formula & space group & system & theory & substitution energy E_sub [eV] \\
\hline
trigonal HfNbSnS6 & P3m1 & tantalum atom occupying a hafnium lattice site, 1 in 4 & PBE+D3(BJ) & 1.7 \\